1. orthorhombic bismuth fluoride (Cmcm, orthorhombic), (110) face, 13.7 Å slab: r2SCAN+D4+SOC electron affinity (EA) 3.25 eV
2. cubic AuAg3In8 (Pm-3m, cubic), (111) face, 7.6 Å slab: r2SCAN+SOC electron work function 4.02 eV
3. orthorhombic FeIrB (Fdd2, orthorhombic): r²SCAN cell length a 8.592 angstrom, lattice parameter b 9.990 angstrom, unit cell dimension c 6.525 angstrom
4. tetragonal Ba2Au4Ga3Sn (P-4m2, tetragonal), neutral V_{Ba}, periodic cell with 30 atoms: r²SCAN density of states within about 0.4 eV of the Fermi energy 0.433 states/eV per atom
5. tetragonal YAu2Al2 (I4/mmm, tetragonal), (100) face, 6.1 Å slab: r²SCAN specific surface energy 1.45 J/m2
6. tetragonal AgCuSb (I4/mmm, tetragonal), (100) face, 8.3 Å slab: GGA-PBEsol electron work function 4.43 eV
7. monoclinic VMo4 (C2/m, monoclinic), (100) face, 12.6 Å slab: HSE06 calculated bandgap 0.00 eV
8. orthorhombic Ba2Al4Si3Ge (C222, orthorhombic), As_{Si} (5-fold site), site fraction 1/9: HSE06 density of states within about 0.4 eV of the Fermi energy 0.298 states/eV per atom
9. orthorhombic Nb6Mo2CoNi3Cu4 (Fmm2, orthorhombic): HSE06 density of states within about 0.4 eV of the Fermi energy 0.520 states/eV per atom, spin polarization ratio near the Fermi energy -8.97 %, maximum local spin moment 1.871 μ_B
10. hexagonal La2RhPtP2 (P-6m2, hexagonal), (11-20) face, 8.3 Å slab: r²SCAN specific surface energy 1.36 J/m2
11. Ni2SbTe3 (P-3m1), Mn substituting for Ni (next to 6 Te), 1 in 12: LDA density of states within about 0.4 eV of the Fermi energy 0.527 states/eV per atom, spin polarization ratio near the Fermi energy 2.20 %, total spin magnetic moment of the cell 3.773 μ_B, maximum local spin moment 4.004 μ_B
12. tetragonal Cs2IrClBr5 (I4mm, tetragonal), (100) face, 11.0 Å slab: MACE-MPA-0 (machine-learned potential) specific surface energy 0.08 J/m2
13. orthorhombic Ti3MoIr2 (Cmmm, orthorhombic), (100) face, 4.4 Å slab: r²SCAN electron work function 4.42 eV
14. CaZn2GaAl, thin film exposing the (100) face, ~10 Å thick ({100} of the parent tetragonal lattice): HSEsol density of states within about 0.2 eV of the Fermi energy 0.330 states/eV per atom
15. TaRu5Si4, (101) film, about 9 Å thick (on the ordered crystal's own axes): GGA-PBEsol electron work function 4.69 eV
16. monoclinic InAl5P5Sb (Cm, monoclinic), neutral V_{P} (site 3 of 5), periodic cell with 36 atoms: r²SCAN total spin magnetic moment of the cell 0.996 μ_B, maximum local spin moment 0.110 μ_B
17. tetragonal V2Al3 (P4/m, tetragonal), Cd_{Al} (next to 6 Al and 6 V), site fraction 1/18: LDA density of states within about 0.4 eV of the Fermi energy 0.731 states/eV per atom
18. tetragonal Zn4SSeTe2 (I-4, tetragonal), Sb_{Se}, site fraction 1/4: HSE06 (remark: doubtful) total spin magnetic moment of the cell 1 μ_B
19. rhombohedral Ba2MgAu6Si (R-3m, rhombohedral), (11-20) face, 6.7 Å slab: GGA-PBEsol specific surface energy 0.70 J/m2
20. monoclinic BaPt2Sb2 (C2/m, monoclinic), (110) face, 14.3 Å slab: LDA density of states within about 0.2 eV of the Fermi energy 0.486 states/eV per atom
21. monoclinic SrAg2Te2 (C2/c, monoclinic), (001) face, 6.8 Å slab: r²SCAN calculated smallest valence-to-conduction band gap at the same k-point 1.386 eV
22. CuBiO2 (P-1): DD-r2SCANH calculated max. energy gap near EF 2.343 eV, calculated energy gap between occupied and unoccupied states 2.343 eV
23. Ga2Al6N7P (P3m1): optPBE-vdW (remark: doubtful: it includes the strain energy of another functional's geometry) heat of formation -1.15 eV/atom
24. tetragonal Ca2MgCu4 (I4/mcm, tetragonal), (101) face, 15.0 Å slab: mBEEF density of states within about 0.2 eV of the Fermi energy 0.439 states/eV per atom